| crystal | case | method | remark | result |
|---|---|---|---|---|
| a-SiO$_2$ with an OH site density of 4.1 sites/nm² | reaction Ru(tmm)(CO)3 → Ru(tmm)(CO)2* + CO (Ru(tmm)(CO)3 = tricarbonyl(trimethylenemethane)ruthenium) at a full inhibitor layer of 1,3-dimethylimidazol-2-ylidene (bound by IMe + H* → C5H9N2*; 0.7 per nm²), 1.45 nm² surface unit cell, gas-phase pressure of 10 Pa | transition-state theory on ωB97M-V//r2SCAN+rVV10 | not checked against measurements; from a constrained structure, not a true saddle; one patch of a glass that a learned potential made; the slab has a lower form; with estimated vibrations | Arrhenius activation energy of the reaction from the adsorbed state (250 °C) 1.62 eV; log10 of the rate constant of the reaction from the adsorbed state in s⁻¹ (250 °C) -3.7; log10 of the reverse rate constant in s⁻¹ (250 °C) 4.5; log10 of the reaction probability per collision (250 °C) -15.2 |
| bare Ru(0001) | reaction Ru(EtCp)2 → C14H17Ru* + H* (by C-H scission; Ru(EtCp)2 = bis(ethylcyclopentadienyl)ruthenium) at a full inhibitor layer of benzenethiol (bound by PhSH → C6H5* + S* + ½ H2; 1.9 per nm²), less one molecule per cell,, 1.57 nm² cell, gas at 10 Pa | transition-state theory on optB88-vdW//r2SCAN+rVV10 | not checked against measurements; an unconfirmed saddle; the inhibitors move aside, over an unknown barrier; with estimated vibrations | Arrhenius activation energy of the reaction from the adsorbed state (250 °C) 1.14 eV; log10 of the rate constant of the reaction from the adsorbed state in s⁻¹ (250 °C) 2.1; log10 of the reaction probability per collision (250 °C) -0.1 |
| a-Al$_2$O$_3$ with an OH site density of 7.2 sites/nm² | reaction O-H* + HfI4 → O-HfI3* + HI, 1.11 nm² surface unit cell, gas-phase pressure of 10 Pa | transition-state theory on r2SCAN+rVV10 | this method missed its lab check on sticking probabilities; a higher saddle may lie on the way; a lower path may exist; includes a surface proton's move; one patch of a glass that a learned potential made; other bonds change too; the slab has a lower form | Arrhenius activation energy of the reaction from the adsorbed state (250 °C) 0.76 eV; log10 of the prefactor of the reaction from the adsorbed state in s⁻¹ (250 °C) 12.5; log10 of the rate constant of the reaction from the adsorbed state in s⁻¹ (250 °C) 5.2 |
| W(110) (clean surface) | reaction Hf(NMe2)4 → C8H23HfN4* + H* (by C-H scission; Hf(NMe2)4 = tetrakis(dimethylamido)hafnium) at a full inhibitor layer of chlorotrimethylsilane (bound by SiMe3Cl → SiC3H9* + Cl*; 2.0 per nm²), 1.48 nm² surface unit cell, gas-phase pressure of 10 Pa | transition-state theory on r2SCAN+rVV10 | not checked against measurements; the inhibitors move aside, over an unknown barrier; with estimated vibrations | Arrhenius activation energy of the reaction from the adsorbed state (250 °C) 0.74 eV; log10 of the prefactor of the reaction from the adsorbed state in s⁻¹ (250 °C) 8.5; log10 of the rate constant of the reaction from the adsorbed state in s⁻¹ (250 °C) 1.4; log10 of the reaction probability per collision (250 °C) -9.6 |
| clean C54-TiSi$_2$(001) | reaction EtOH → OEt* + H* (by O-H scission; EtOH = ethanol), 1.57 nm² surface unit cell, gas-phase pressure of 10 Pa | transition-state theory on rev-vdW-DF2//r2SCAN+rVV10 | this method missed its lab check on sticking probabilities; the slab has a lower form | Arrhenius activation energy of the reaction from the adsorbed state (250 °C) 0.32 eV; log10 of the rate constant of the reaction from the adsorbed state in s⁻¹ (250 °C) 9.8; log10 of the reaction probability per collision (250 °C) 0.0 |
| Mo(110) (clean surface) | reaction Mo(MeCp)(CO)2(NO) → O* + C8H7MoNO2* (Mo(MeCp)(CO)2(NO) = dicarbonyl(methylcyclopentadienyl)(nitrosyl)molybdenum) at a full inhibitor layer of bis(dimethylamino)dimethylsilane (bound by SiMe2(NMe2)2 → SiC6H17N2* + ½ H2; 2.0 per nm²), 1.54 nm² surface unit cell, gas-phase pressure of 10 Pa | transition-state theory on optB88-vdW//r2SCAN+rVV10 | not checked against measurements; from a constrained structure, not a true saddle; the inhibitors move aside, over an unknown barrier; the top may be a constrained point on the way into the layer; with estimated vibrations | Arrhenius activation energy of the reaction from the adsorbed state (250 °C) 0.47 eV; log10 of the rate constant of the reaction from the adsorbed state in s⁻¹ (250 °C) 7.5; log10 of the reaction probability per collision (250 °C) -3.2 |
| amorphous Si3N4 with 4.3 NH2 and 4.3 NH per nm² | reaction N-H* + HfCl4 → N-HfCl3* + HCl at a full inhibitor layer of butanoic acid (bound by nPrCOOH + NH2* → C4H7O2* + NH3; 4.3 per nm²), less one molecule per cell,, 1.16 nm² cell, gas at 10 Pa | transition-state theory on ωB97M-V//r2SCAN+rVV10 | not checked against measurements; its edge-sharing tetrahedra may be unusually reactive; one patch of a glass that a learned potential made; the slab has a lower form; with estimated vibrations | Arrhenius activation energy of the reaction from the adsorbed state (250 °C) 1.79 eV; log10 of the rate constant of the reaction from the adsorbed state in s⁻¹ (250 °C) -4.1; log10 of the reverse rate constant in s⁻¹ (250 °C) 6.6; log10 of the reaction probability per collision (250 °C) -5.6 |
| W native oxide, modeled as a-WO$_3$ with 4.1 OH/nm² | reaction O-H* + MoO2Cl2 → O-MoO2Cl* + HCl at a full inhibitor layer of acetic acid (bound by AcOH + OH* → C2H3O2* + H2O; 3.4 per nm²), less one molecule per cell,, 1.46 nm² surface unit cell, gas-phase pressure of 10 Pa | transition-state theory on ωB97M-V//r2SCAN+rVV10 | not checked against measurements; one patch of a glass that a learned potential made; with estimated vibrations | Arrhenius activation energy of the reaction from the adsorbed state (400 °C) 0.91 eV; log10 of the rate constant of the reaction from the adsorbed state in s⁻¹ (400 °C) 6.4; log10 of the reverse rate constant in s⁻¹ (400 °C) 10.2; log10 of the reaction probability per collision (400 °C) -5.1 |
| amorphous MoO3 with 4.1 OH per nm² (a model of molybdenum's native oxide) | reaction O-H* + HfCl4 → O-HfCl3* + HCl at a full inhibitor layer of aniline (bound by aniline + OH* → C6H6N* + H2O; 2.7 per nm²), less one molecule per cell,, 1.46 nm² cell, gas at 10 Pa | transition-state theory on optB88-vdW//r2SCAN+rVV10 | not checked against measurements; from a constrained structure, not a true saddle; one patch of a glass that a learned potential made; with estimated vibrations | Arrhenius activation energy of the reaction from the adsorbed state (250 °C) 0.51 eV; log10 of the rate constant of the reaction from the adsorbed state in s⁻¹ (250 °C) 8.2; log10 of the reaction probability per collision (250 °C) 0.0 |
| amorphous Ta2O5 with 4.7 OH per nm² | reaction [C6H5N]H* + MoO2Cl2 → [C6H5N]MoOCl2(OH)* at a full inhibitor layer of aniline (bound by aniline + OH* → C6H6N* + H2O; 3.9 per nm²), 1.27 nm² cell, gas at 10 Pa | transition-state theory on r2SCAN+rVV10 | not checked against measurements; one patch of a glass that a learned potential made; the slab has a lower form; with estimated vibrations | Arrhenius activation energy of the reaction from the adsorbed state (400 °C) 1.19 eV; log10 of the prefactor of the reaction from the adsorbed state in s⁻¹ (400 °C) 10.8; log10 of the rate constant of the reaction from the adsorbed state in s⁻¹ (400 °C) 1.9; log10 of the reverse rate constant in s⁻¹ (400 °C) 10.0; log10 of the forward rate per site in s⁻¹, ignoring the reverse reaction (400 °C) -7.4 |
| a-HfO$_2$ with an OH site density of 6.7 sites/nm² | reaction [C4H10O3P]H* + Hf(NEtMe)4 → [C4H10O3P]Hf(NEtMe)3* + HNEtMe (Hf(NEtMe)4 = tetrakis(ethylmethylamido)hafnium) at a full inhibitor layer of butylphosphonic acid (bound by BuPO3H2 + OH* → PC4H10O3* + H2O; 3.3 per nm²), 1.19 nm² surface unit cell, gas-phase pressure of 10 Pa | transition-state theory on optB88-vdW//r2SCAN+rVV10 | not checked against measurements; from a constrained structure, not a true saddle; one patch of a glass that a learned potential made; with estimated vibrations | Arrhenius activation energy of the reaction from the adsorbed state (250 °C) 0.49 eV; log10 of the rate constant of the reaction from the adsorbed state in s⁻¹ (250 °C) 4.6; log10 of the reverse rate constant in s⁻¹ (250 °C) 3.1; log10 of the reaction probability per collision (250 °C) -6.2 |
| clean TiN(100) surface | reaction Ru(chd)(CO)3 → Ru(chd)(CO)2* + CO* (Ru(chd)(CO)3 = tricarbonyl(1,3-cyclohexadiene)ruthenium) at a full inhibitor layer of acetic acid (bound by AcOH → C2H3O2* + ½ H2; 5.6 per nm²), 1.78 nm² surface unit cell, gas-phase pressure of 10 Pa | transition-state theory on rev-vdW-DF2//r2SCAN+rVV10 | not checked against measurements; from a constrained structure, not a true saddle; its electronic state is in doubt; with estimated vibrations | Arrhenius activation energy of the reaction from the adsorbed state (250 °C) 3.74 eV; log10 of the rate constant of the reaction from the adsorbed state in s⁻¹ (250 °C) -24.7 |
| Si0.5Ge0.5(100), with OH on each dimer's Si and H on its Ge, on alternate sides of the row | reaction OH* + aniline → NHPh* + H2O, 1.22 nm² cell, gas at 10 Pa | transition-state theory on optB88-vdW//r2SCAN+rVV10 | r2SCAN+rVV10 missed its lab check on sticking probabilities; one random arrangement of the alloy; with estimated vibrations | Arrhenius activation energy of the reaction from the adsorbed state (250 °C) 1.47 eV; log10 of the rate constant of the reaction from the adsorbed state in s⁻¹ (250 °C) -2.2; log10 of the reverse rate constant in s⁻¹ (250 °C) 1.0; log10 of the reaction probability per collision (250 °C) -12.6 |
| bare Cu(111) | reaction Ru(tmm)(CO)3 → Ru(tmm)(CO)2* + CO* (Ru(tmm)(CO)3 = tricarbonyl(trimethylenemethane)ruthenium) at a full inhibitor layer of hexafluoroacetylacetone (enol) (bound by Hhfac → C5HO2F6* + ½ H2; 2.7 per nm²), 1.48 nm² cell, gas at 10 Pa | transition-state theory on rev-vdW-DF2//r2SCAN+rVV10 | not checked against measurements; a higher saddle may lie on the way; from a constrained structure, not a true saddle; the inhibitors move aside, over an unknown barrier; with estimated vibrations | Arrhenius activation energy of the reaction from the adsorbed state (250 °C) 2.32 eV; log10 of the rate constant of the reaction from the adsorbed state in s⁻¹ (250 °C) -9.4; log10 of the forward rate per site in s⁻¹, ignoring the reverse reaction (250 °C) -20.8 |
| Si(100)-(2×1), with one OH and one H on each dimer, and every OH on the same side of the row | reaction O-H* + SiMe3(NMe2) → O-SiMe3* + HNMe2 (SiMe3(NMe2) = (dimethylamino)trimethylsilane), 1.18 nm² cell, gas at 10 Pa | transition-state theory on optB88-vdW//r2SCAN+rVV10 | r2SCAN+rVV10 missed its lab check on sticking probabilities | Arrhenius activation energy of the reaction from the adsorbed state (250 °C) 0.62 eV; log10 of the rate constant of the reaction from the adsorbed state in s⁻¹ (250 °C) 5.4; log10 of the reverse rate constant in s⁻¹ (250 °C) -0.5; log10 of the reaction probability per collision (250 °C) -4.1 |
| a-TiO$_2$ with an OH site density of 4.1 sites/nm² | reaction [C4H9O3P]H* + MoCl5 → [C4H9O3P]MoCl4* + HCl at a full inhibitor layer of butylphosphonic acid (bound by BuPO3H2 + OH* → PC4H10O3* + H2O; 3.4 per nm²), 1.46 nm² surface unit cell, gas-phase pressure of 10 Pa | transition-state theory on r2SCAN+rVV10 | not checked against measurements; from a constrained structure, not a true saddle; one patch of a glass that a learned potential made; the products lie above the transition state; with estimated vibrations | Arrhenius activation energy of the reaction from the adsorbed state (400 °C) 0.44 eV; log10 of the prefactor of the reaction from the adsorbed state in s⁻¹ (400 °C) 11.2; log10 of the rate constant of the reaction from the adsorbed state in s⁻¹ (400 °C) 7.9; log10 of the reaction probability per collision (400 °C) -5.0 |